Task: estimate the SevenNet-l3i5 (machine-learned potential) result for orthorhombic Ta5Au (space group Cmmm, no. 65).
Answer: volume 18 Å³/atom

Q: What does MACE-MPA-0 (machine-learned potential) give for Pb2CdS2Se (space group P1)?
A: The volume is 28 Å³/atom.